| Compound | Symmetry | Functional | Result | experimental value |
|---|---|---|---|---|
| C2STi3 | P6_3/mmc, hexagonal | r2SCAN+rVV10 | magnetic moment 0.00 μB per atom | - |
| FeSi2 | Cmce | DFT-r2SCAN | high-frequency dielectric constant ε_∞ (r2SCAN) 20.98 | electronic permittivity 23 (β) |